Computed values

According to r2SCAN+rVV10, (cyclopentadienyl)trimethoxohafnium adsorbed on Cu₂O(100) surface bearing 5.6 bridging OH groups per nm², representing the native oxide of copper (cell footprint 1.43 nm²) (remark: not checked against measurements) has an energy change on adsorption of the intact molecule (negative if bound) of -1.38 eV. At the rev-vdW-DF2//r2SCAN+rVV10 level, bis(ethylcyclopentadienyl)ruthenium adsorbed on a full inhibitor layer of ethanol (bound by EtOH → C2H5O* + ½ H2; 6.7 per nm²), less one molecule per cell, on bare W(110) (1.48 nm² cell) (remark: not checked against measurements; the reference layer relaxed to a lower form) shows an energy change on adsorption of the intact molecule (negative if bound) of -0.50 eV. At the HSE06-D3(BJ)//r2SCAN+rVV10 level, tris(acetylacetonato)ruthenium adsorbed on β-Si₃N₄(0001) with 6.0 × 10¹⁴ cm⁻² OH and 6.0 × 10¹⁴ cm⁻² NH (cell footprint 1.50 nm²) (remark: not checked against measurements; a lower, reacted state exists; the slab has a lower form) shows an energy change on adsorption of the intact molecule (negative if bound) of -1.03 eV. According to rev-vdW-DF2//r2SCAN+rVV10, MoCl5 adsorbed on a full inhibitor layer of 1,3-diisopropylimidazol-2-ylidene (bound by IiPr + H* → C9H17N2*; 0.7 per nm²) on a-SiO₂ with a surface OH coverage of 4.1 per nm² (cell footprint 1.45 nm²) (remark: not checked against measurements; includes a rearrangement of the surface; one patch of a glass that a learned potential made; the slab has a lower form) has an energy change on adsorption of the intact molecule (negative if bound) of -1.94 eV. At the optB88-vdW//r2SCAN+rVV10 level, tetrakis(dimethylamido)hafnium adsorbed on a full inhibitor layer of ethanol (bound by EtOH → C2H5O* + ½ H2; 4.7 per nm²), less one molecule per cell, on Cu (111), bare (cell footprint 1.48 nm²) (remark: not checked against measurements; the inhibitors move aside, over an unknown barrier) shows an energy change on adsorption of the intact molecule (negative if bound) of -1.00 eV. According to optB88-vdW//r2SCAN+rVV10, HfCl4 adsorbed on a full inhibitor layer of methanethiol (bound by MeSH → CH3S* + ½ H2; 6.3 per nm²) on bare Ru(0001) (1.57 nm² cell) (remark: not checked against measurements; the inhibitors move aside, over an unknown barrier) has an energy change on adsorption of the intact molecule (negative if bound) of -0.88 eV. According to rev-vdW-DF2//r2SCAN+rVV10, HfCl4 adsorbed on Si(100)-2×1:H, with a single H on every dimer atom (cell footprint 1.18 nm²) (remark: not checked against measurements) has an energy change on adsorption of the intact molecule (negative if bound) of -0.42 eV. According to r2SCAN+rVV10, pyrrole adsorbed on a-HfO₂ with a surface OH coverage of 6.7 per nm² (cell footprint 1.19 nm²) (remark: not checked against measurements; one patch of a glass that a learned potential made) has an energy change on adsorption of the intact molecule (negative if bound) of -0.88 eV. At the HSE06-D3(BJ)//r2SCAN+rVV10 level, trichloro(cyclopentadienyl)hafnium adsorbed on hydroxylated monoclinic ZrO2(-111), with 4.5 bridging OH per nm² (1.33 nm² cell) (remark: not checked against measurements; includes a rearrangement of the surface) shows an energy change on adsorption of the intact molecule (negative if bound) of -3.31 eV. At the HSE06-D3(BJ)//r2SCAN+rVV10 level, Mo(CO)6 adsorbed on a full inhibitor layer of butylphosphonic acid (bound by BuPO3H2 + OH* → PC4H10O3* + H2O; 5.4 per nm²), less one molecule per cell, on a-Al₂O₃ with a surface OH coverage of 7.2 per nm² (cell footprint 1.11 nm²) (remark: not checked against measurements; one patch of a glass that a learned potential made; the reference layer relaxed to a lower form; the slab has a lower form) shows an energy change on adsorption of the intact molecule (negative if bound) of -0.62 eV. According to r2SCAN+rVV10, H2O adsorbed on a full inhibitor layer of acetylacetone (enol) (bound by Hacac + OH* → C5H7O2* + H2O; 4.1 per nm²) on amorphous MoO₃ slab with a surface OH density of 4.1 per nm², modeling the native oxide on molybdenum (cell footprint 1.46 nm²) (remark: this method missed its lab check on layers' densities and losses; includes a rearrangement of the surface; one patch of a glass that a learned potential made; the inhibitor has turned some surface atoms into loose molecules, and may etch) has an energy change on adsorption of the intact molecule (negative if bound) of -0.91 eV. At the r2SCAN+rVV10 level, MoCl5 adsorbed on a full inhibitor layer of 1-hexyne (bound by BuCCH → C6H9* + ½ H2; 5.9 per nm²) on Mo (110), bare (cell footprint 1.54 nm²) (remark: not checked against measurements; the adsorbed precursor is ionized, so this holds only at about one per cell) shows an energy change on adsorption of the intact molecule (negative if bound) of -1.12 eV.